First-principles data

We ran r2SCAN+rVV10 on monoclinic Zr2OSe3 (P2_1/m) and found that its formation energy is -2.10 eV per atom.
We ran r2SCAN+U on triclinic nickel indium oxide (NiIn3O6) (P-1) (remark: the magnetic order is undecided) and found that its largest atomic moment is 1.45 μB, its magnetisation is 0.10 T, its size of the spin polarisation at Fermi level is 100 % and its lead of parallel spins over the best other order is 0.0 meV per magnetic atom.